Task: estimate the r2SCAN result for the Ga_Si defect in Mn₂Co₃Si (Cmmm) (1 of 6 replaced).
Answer: density of states within about 0.4 eV of the Fermi energy 0.643 states/eV per atom, near-EF spin polarization 38.53 %, total magnetic moment per cell 54.38 μ_B and maximum site-projected spin moment 3.330 μ_B

Q: What does r2SCAN give for TiNiGe₂ (P4/nmm)?
A: The cell length a is 3.691 Å, the c-axis length is 8.496 Å, the mass per unit volume is 7.224 g/cc, the ⟨dNN⟩ is 2.512 Å and the shortest interatomic distance is 2.366 Å.

Task: estimate the MACE-MPA-0 (machine-learned potential) result for the Te_Si× defect in manganese silicon telluride (P3̄1c) (44-atom supercell, elemental reference states) (remark: not the ground state).
Answer: defect formation energy 0.93 eV

Task: estimate the LDA result for ZrNbSn₂Te₄Se₄ (Pm).
Answer: density of states within about 0.4 eV of the Fermi energy 0.417 states/eV per atom

Task: estimate the PBEsol+DMFT result for NaCrF₆ (Fm3̄m).
Answer: maximum PM-phase persistent d-shell moment 0.968 μ_B and max. d-shell μ_inst 1.649 μ_B

Task: estimate the SevenNet-l3i5 (machine-learned potential) result for PtCo2CuRu4 (P4mm).
Answer: mean atomic volume 13.0 Å^3/atom

Task: estimate the PBEsol result for SnTe₃(001) (P4/nmm) (slab thickness = 12.9 Å) (remark: doubtful).
Answer: density of states within about 0.2 eV of the Fermi energy 0.553 states/eV per atom

Task: estimate the r2SCAN-L result for a sheet of PtTa₂Se₆.
Answer: electron work function 4.99 eV

Q: What does HSE06 give for the Vac_Se× defect in VNi₃Se₄ (P4̄3m) (32-atom supercell, elemental reference states) (remark: doubtful: it includes the strain energy of another functional's geometry)?
A: The defect formation energy is 2.42 eV.

Q: What does LDA give for Ca₂AlF₈(100) (C2/m) (slab thickness = 4.4 Å) (remark: doubtful: the average over energy may be far from the value at the Fermi level itself, and can even change the other way)?
A: The density of states within about 0.2 eV of the Fermi energy is 0.556 states/eV per atom.

Task: estimate the PBEsol result for Pt₃TiNi₂Al₉ (R3).
Answer: mean atomic volume 15.6 Å^3/atom

Task: estimate the PBEsol result for FeCo3Sn4 (Im-3m).
Answer: calculated band gap 0.00 eV

Q: What does HSE06 give for orthorhombic perovskite NaCoF₃(100) (slab thickness = 11.2 Å) (remark: not the ground state)?
A: The calculated band gap is 4.75 eV.

Task: estimate the r2SCAN result for ScCuGe(101̄0) (P6̄2m) (slab thickness = 11.1 Å).
Answer: electron work function 3.09 eV

Task: estimate the LDA result for a (010) film of Zr₂PtGe (film thickness ~8 Å, plane indexed on the ordered lattice, Au replacing the outermost Pt atoms).
Answer: electron work function 3.70 eV

Q: What does LDA give for PdAuSn₆Sb₂(100) (C2) (slab thickness = 17.4 Å) (remark: doubtful: it includes the strain energy of another functional's geometry)?
A: The surface energy σ is 0.50 J/m2.

Task: estimate the LDA result for Sc₄InGaN₂(112̄0) (P6̄m2) (slab thickness = 6.4 Å).
Answer: density of states within about 0.2 eV of the Fermi energy 0.753 states/eV per atom

Task: estimate the HSE06 result for Hf₆PdGa₂(101̄0) (P6̄2m) (slab thickness = 20.2 Å).
Answer: electron work function 4.12 eV

Q: What does PBEsol give for Hf₄Ti₂SiGe₃ (Amm2)?
A: The mean atomic volume is 17.3 Å^3/atom.

Q: What does r2SCAN give for La₃ScO₆ (R3)?
A: The mean atomic volume is 15.7 Å^3/atom.

Task: estimate the r2SCAN+D3(BJ) result for the V_As× defect (site 2 of 2) in GaAl₄P₂As₃ (I4̄m2) (50-atom supercell, elemental reference states) (remark: doubtful: it includes the strain energy of another functional's geometry).
Answer: defect formation energy 4.53 eV

Q: What does r2SCAN give for the N_O defect (4-fold site) in BaTiAs₂O₈ (P3̄) (1 of 24 replaced)?
A: The ΔE_sub is 5.35 eV.

Task: estimate the HSE06 result for K₂TeBr₄I₂(001) (C2/m) (slab thickness = 6.4 Å).
Answer: calculated direct gap Eg,dir 2.868 eV

Task: estimate the r2SCAN+rVV10 result for the Zn_Cu defect in TiCu₃ (P6₃/mmc) (1 of 18 replaced).
Answer: ΔE_sub -0.33 eV

Task: estimate the HSEsol result for the Cl_Br defect (next to 1 Ca and 2 Pb) in a sheet of Ca₂PbBr₆ (1 of 18 replaced).
Answer: ionization potential 7.78 eV

Task: estimate the HSE06+D3(BJ) result for the Pt_Ag defect in AgCN₄H₄ (P1̄) (1 of 4 replaced).
Answer: calculated energy gap between occupied and unoccupied states 1.585 eV, total magnetic moment per cell 1 μ_B and maximum site-projected spin moment 0.595 μ_B

Q: What does HSE12s give for a sheet of At₂Br (remark: doubtful: it relaxed to a cell whose proportions differ from the given one's by over 8%)?
A: The ionization potential is 6.77 eV.

Task: estimate the r2SCAN result for Ga₂Al₃AsSb₄(010) (Cm) (slab thickness = 4.3 Å).
Answer: calculated direct gap Eg,dir 1.732 eV

Task: estimate the r2SCAN result for the V_Zr× defect in ZrIr₂Cu (P4/mmm) (32-site supercell).
Answer: average nearest-neighbor outward relaxation at the defect site -0.096 Å and maximum change in position of a host atom 0.105 Å

Q: What does r2SCAN give for the (100) surface of Ca2MgNi2 (Immm) (10.3 Å film)?
A: The surface energy σ is 0.98 J/m2.

Task: estimate the r2SCAN result for RhCoHgGa (F4̄3m).
Answer: density of states within about 0.4 eV of the Fermi energy 0.542 states/eV per atom, near-EF spin polarization -25.10 % and maximum site-projected spin moment 1.629 μ_B

Task: estimate the HISS+SOC result for Sc₂BiSbSe₆ (Cm) (remark: doubtful: it includes the strain energy of another functional's geometry).
Answer: E_mix (ref. ScBiSe₃ and ScSbSe₃, both R3m) -1.820 meV atom⁻¹